DFT results

r2SCAN+rVV10 gives the band of the rock of CH3 bonded to N (mixed with the antisymmetric deformation of CH3 bonded to N; Si-N stretch of N bonded to two C and Si; the highest in wavenumber of 4 such; one mode per cell) at the reacting site after the step O-H* + SiMe2(NMe2)2 → O-SiMe(NMe2)2* + CH4 on α-cristobalite SiO2(101) with 4.9 single silanols per nm² (1.6 nm² cell) (remark: not checked against measurements; the product may have lower forms) an infrared intensity (per cell, field normal to the surface) of 15 km/mol.